Simulation summary

crystal & case & method & remark & net Ru growth per cycle at 200 °C [atoms/nm²] \\
\hline
thermal ALD cycle Ru(CH$_2$CHCHCH$_2$)(CO)$_3$/purge/HI/purge/H$_2$/purge for Ru growth on Ru(0001) & doses: 10 Pa for 2 s then 100 Pa for 10 s then 100 Pa for 10 s, with 5 s purges & a mean-field microkinetic model on optB88-vdW//rev-vdW-DF2 (worse than guessing on published processes) & this model missed its lab check; the precursor already loosens a ligand as it lands; the model has no sink for the precursor's carbon, so any that stays limits growth; no growth of Ru, with solid C favoured; that may be false, as this functional puts deposition too far uphill & 0.00 \\